DFT results

Within HSE12, BaCo2Si in P63/mmc (-1.2% biaxial strain in the (0001) plane) is found to have a DOS within ~0.2 eV of E_F of 0.248 states/eV per atom, a near-E_F spin polarization of -10.74 % and a largest local magnetic moment (spin contribution) of 1.969 Bohr magnetons.

Within PBEsol, BaIn4As2 in No. 12 is found to have a ΔE_f of -0.29 eV per atom.

Hf4SnC3 in No. 194 was studied in PET-OMAD-S (machine-learned potential), where its G_H equals 109.2 GPa, its polycrystalline Young's modulus (Hill) equals 268.7 GPa, its elastic tensor component C11 equals 317.2 GPa, its elastic tensor component C12 equals 93.99 GPa, its elastic tensor component C13 equals 97.78 GPa and its elastic tensor component C33 equals 286.1 GPa.

Hf4GaGeB2 in No. 187 was studied in PBEsol (remark: without LO-TO splitting), where its highest-frequency Γ mode without LO–TO splitting equals 576 cm-1.